{"compound": "MoNi₇", "space_group": "P6̄m2", "method": "EAM (force field)", "bulk modulus [GPa]": 151}
{"compound": "ordered W₀.₅Mo₀.₅S₀.₂₅Se₁.₇₅", "space_group": "P3m1", "system": "+1% (0001) biaxial strain", "method": "GFN1-xTB (tight binding)", "remark": "doubtful: it relaxed to a cell whose proportions differ from the given one's by over 8%", "electron effective mass [m_e]": 0.93}
{"compound": "KCdCrBr₆", "space_group": "P312", "system": "+1% (0001) biaxial strain, out-of-plane dimension fixed", "method": "PBEsol+DMFT", "largest lasting moment of a d shell in the paramagnet [μB]": 3.166, "largest instantaneous moment of a d shell [μB]": 3.334}
{"compound": "BaLaTi₂N₅", "space_group": "P4/mmm", "system": "using the BaLaTi₂O₅ cell parameters", "method": "r²SCAN", "mean distance to the nearest neighbour [Å]": 2.118, "mean distance from the N site to its 2 nearest neighbours [Å]": 1.999}
{"compound": "TiTaNiAl₅", "space_group": "P4/mmm", "method": "HSE06", "calculated band gap [eV]": 0.00}
{"compound": "La3Cu2Cd4", "space_group": "C2/m", "method": "PET-MAD-S 1.6 (machine-learned potential)", "remark": "without LO-TO splitting", "highest zone-center phonon [cm-1]": 148}
{"compound": "HgSnZnSe3", "space_group": "P3m1", "method": "PET-OMat-S (machine-learned potential)", "lowest optical phonon at the zone centre (negative if imaginary) [cm⁻¹]": -32.67}
{"compound": "Bi₂VAsO₈", "space_group": "I4̄", "system": "using the Y₂VAsO₈ cell parameters", "method": "HSE06", "calculated band gap [eV]": 3.34}